Calculated properties

When carbon replacing nitrogen in aluminium nitride (charge +2, spin 1/2, about Cs symmetry, nucleus: Al with 3 N at 1.84 to 1.89 Å and 1 C at 2.30 Å, 2.3 Å from the atom with the most spin, mean of 2 alike) is calculated with HSE06 (remark: this charge is never the stable one; the ground state is unsure; the isotropic part lacks core polarization), the smallest-magnitude principal value of the ²⁷Al hyperfine tensor is 16.6 MHz, the principal ²⁷Al hyperfine coupling of second-largest magnitude is 17.1 MHz and the ²⁷Al principal hyperfine constant Aii (largest in magnitude) is 41.8 MHz.